First-principles data

DFT-PBEsol gives GeNa2O3 (space group Cmc21) (+2.25% biaxial strain in the (001) plane, other dimensions held) a mh* (harmonic average over directions) of 3.370 m_0, a strain energy per atom of 5.907 meV/atom and an average in-plane normal stress (+ tensile, − compressive) of 2.902 GPa.

DFT-PBE predicts that BaBiFeO6Pb (space group F-43m) (spins alternating (111) planes) (remark: doubtful: the cells may differ in a second way, such as a distortion that only some of them made, so their differences needn't come from the stated change) has a calculated band-gap energy of 0.20 eV.

DFT-PBE gives CMoW (space group Pna21) a volume per atom of 12.5 Å^3/atom.

GFN1-xTB (tight binding) gives hexagonal graphite (C) (+2% biaxial strain in the (0001) plane, other dimensions held) a strain energy per atom of 30.23 meV/atom and an average in-plane normal stress (+ tensile, − compressive) of 26.94 GPa.

DFT-PBE gives AgH8InTl4 (space group Cmmm) (on the lattice of Cs4AgInH8) a density of states within about 0.4 eV of the Fermi energy of 0.207 states/eV per atom.

optB88-vdW predicts that SiSn (space group F-43m) has a single-crystal elastic constant C44 of 46.34 GPa, a VRH Poisson's ratio of 0.208, a Vickers hardness (empirical model) of 5.704 GPa, a vL (polycrystal) of 4.883 km/s, a polycrystalline transverse sound velocity of 2.964 km/s and a Debye temperature ΘD from the average sound velocity of 319.8 K.

DFT-PBE predicts that N6Nb2V3Zr (space group P3m1) (+2% uniaxial strain along [0001]) has an average lateral strain of -0.412 %.

rSCAN predicts that LaPb3Rh (space group I4mm) (remark: doubtful: it includes the strain energy of another functional's geometry) has a ΔEf of -0.45 eV atom⁻¹.